Computed values

β-Si3N4 (P63/m), Ge on Si's site next to a vacancy of N, charge +1, on the N site with 3 Si at 1.73 to 1.74 Å, atom: N with 2 Si at 1.71 to 1.74 Å and 1 Ge at 1.89 Å, 1.9 Å from the defect; DFT-r2SCAN (remark: the vacancy's electrons may be shared out unevenly); N Bader charge q (ground state) -2.09 e; change in N Bader charge relative to the perfect crystal 0.24 e
pristine RuAl(110), N atom (bonded to 2 Ru and Al of the surface) of reacted NF3 (split into N (on Al and Ru) and 3 × F (on Al and Ru)), surface concentration Γ = 1.00 nm⁻²; r²SCAN on r²SCAN+rVV10 geometries (remark: other products may be lower); ground-state QTAIM charge of N -1.06 e; final-state Bader charge of N, including the core-hole charge -1.05 e; extra electrons in the adsorbate's Bader volumes with the core hole relative to the ground state (overestimate of charge transfer) 0.99
wurtzite GaN (P63mc), B on Ga's site next to Mg on Ga's site, charge -1, atom: N with 1 B at 1.59 Å, 2 Ga at 1.96 to 1.97 Å and 1 Mg at 2.09 Å, 1.6 Å from the defect; DFT-r2SCAN; N Bader charge q (ground state) -1.88 e; change in N Bader charge relative to the perfect crystal -0.27 e
α-cristobalite SiO2(101) with 4.9 single silanols per nm², N atom (in C2H8NSi; bonded to 2 C and Si; accepting an H bond from O) of the adsorbed product of the step O-SiH(NMe2)2* → O-SiH2(NMe2)* + MeN=CH2 (earlier: SiH(NMe2)3 binds at O-H and loses NMe2 as HNMe2), coverage 0.61 per nm²; r²SCAN on r²SCAN+rVV10 geometries (remark: the product may have lower forms); ground-state QTAIM charge of N -1.52 e; final-state Bader charge of N, including the core-hole charge -1.33 e; extra electrons in the adsorbate's Bader volumes with the core hole relative to the ground state (overestimate of charge transfer) 0.13
bare (110)-oriented molybdenum surface, N atom (bonded to N, and to 3 Mo of the surface) of intact adsorbed N2O, surface concentration Γ = 0.89 nm⁻²; r²SCAN on r²SCAN+rVV10 geometries (remark: at best metastable, as a reacted form is lower); ground-state QTAIM charge of N -0.80 e; final-state Bader charge of N, including the core-hole charge -0.87 e; extra electrons in the adsorbate's Bader volumes with the core hole relative to the ground state (overestimate of charge transfer) 0.90
bare CoSi2(111) slab whose topmost trilayer is Si–Co–Si, N atom (bonded to 2 C and Si) of intact adsorbed SiH(NMe2)3, surface concentration Γ = 0.91 nm⁻²; r²SCAN on r²SCAN+rVV10 geometries (remark: at best metastable, as a reacted form is lower); ground-state QTAIM charge of N -1.58 e
TiN(111) slab capped by a complete O plane in place of the next N plane, with one O–H bond per three capping O atoms, N atom (in H5N2, which has no bond to the surface; bonded to 2 H and N; donating an H bond to O) of reacted N2H4 (turned into H5N2 (with H from the slab, with no bond to the surface)), surface concentration Γ = 1.08 nm⁻²; r²SCAN on r²SCAN+rVV10 geometries (remark: an idealized termination; other products may be lower; the hole is probably overscreened in this small cell; a charge-transfer final state, so the main line may lie higher); final-state Bader charge of N, including the core-hole charge -0.96 e; extra electrons in the adsorbate's Bader volumes with the core hole relative to the ground state (overestimate of charge transfer) 0.68
TiN(111)–monoclinic HfO2(001)–TiN(111) sandwich structure, N atom (bonded to 6 Ti at 2.05 to 2.13 Å; 1.1 Å into the electrode from the electrode's outer plane) in a stack; DFT-r2SCAN (remark: one small model of the interface); ground-state QTAIM charge of N -1.88 e
Si2N2O (Cmc21), C on N's site, charge -1, atom: N with 3 Si at 1.70 to 1.75 Å, 2.8 Å from the defect; DFT-r2SCAN; N Bader charge q (ground state) -2.31 e; change in N Bader charge relative to the perfect crystal 0.00 e
clean m-HfO2(-111), N atom (bonded to 2 C and Hf, and to Hf of the surface; N-C 1.46 to 1.48 Å, N-Hf 2.34 Å, N-surface Hf 2.38 Å) of intact adsorbed HfCp(NMe2)3, surface concentration Γ = 0.76 nm⁻²; r²SCAN on r²SCAN+rVV10 geometries; ground-state QTAIM charge of N -1.28 e; final-state Bader charge of N, including the core-hole charge -1.20 e; extra electrons in the adsorbate's Bader volumes with the core hole relative to the ground state (overestimate of charge transfer) 0.22
Ru(0001), with a quarter layer of O in hcp hollows (2×2), N atom (bonded to 2 C and Si) of intact adsorbed SiMe3(NEt2), coverage 0.99 per nm²; r²SCAN on r²SCAN+rVV10 geometries (remark: the hole is probably overscreened in this small cell); final-state Bader charge of N, including the core-hole charge -1.33 e; extra electrons in the adsorbate's Bader volumes with the core hole relative to the ground state (overestimate of charge transfer) 0.31
wurtzite aluminium nitride (P6_3mc), H_i-B_Al, net charge +1 e; DFT-r2SCAN; mean Bader charge on 3 N atoms at 1.8 Å from the defect centre -2.33 e; QTAIM charge of a single N atom 1.9 Å away from the defect centre -1.99 e; QTAIM charge of a single Al atom 2.9 Å away from the defect centre 2.40 e; mean Bader charge on 5 Al atoms at 3.0 Å from the defect centre 2.40 e; QTAIM charge of a single N atom 3.0 Å away from the defect centre -2.39 e; QTAIM charge of a single Al atom 3.1 Å away from the defect centre 2.40 e
bare amorphous InGaZnO4 substrate, N atom (bonded to 2 C and Hf) of intact adsorbed Hf(NMe2)4, surface concentration Γ = 0.86 nm⁻²; r²SCAN on r²SCAN+rVV10 geometries (remark: one small patch, and a learned potential made the glass; partly dissociated, with a bond stretched by over 18%); ground-state QTAIM charge of N -1.29 e; final-state Bader charge of N, including the core-hole charge -1.20 e; extra electrons in the adsorbate's Bader volumes with the core hole relative to the ground state (overestimate of charge transfer) 0.24
bare (110)-oriented tungsten surface, N atom (in C4H12N2Sn; bonded to 2 C and Sn, and to W of the surface) of reacted Sn(NMe2)4 (split into C4H12N2Sn (on W) and 2 × C2H6N (on W)), surface concentration Γ = 0.88 nm⁻²; r²SCAN on r²SCAN+rVV10 geometries (remark: other products may be lower); ground-state QTAIM charge of N -1.27 e; final-state Bader charge of N, including the core-hole charge -1.21 e; extra electrons in the adsorbate's Bader volumes with the core hole relative to the ground state (overestimate of charge transfer) 0.67
bare Rh(111), N atom (bonded to 2 C and Zr) of intact adsorbed Zr(NMe2)4, coverage 1.01 per nm²; r²SCAN on r²SCAN+rVV10 geometries (remark: the hole is probably overscreened in this small cell; a charge-transfer final state, so the main line may lie higher); final-state Bader charge of N, including the core-hole charge -1.19 e; extra electrons in the adsorbate's Bader volumes with the core hole relative to the ground state (overestimate of charge transfer) 0.73
bare (111)-oriented iridium surface, N atom (bonded to 2 C and Hf, and to Ir of the surface; one of 2 alike) of intact adsorbed Hf(NMe2)4, surface concentration Γ = 0.98 nm⁻²; r²SCAN on r²SCAN+rVV10 geometries; ground-state QTAIM charge of N -1.15 e; final-state Bader charge of N, including the core-hole charge -1.15 e; extra electrons in the adsorbate's Bader volumes with the core hole relative to the ground state (overestimate of charge transfer) 0.66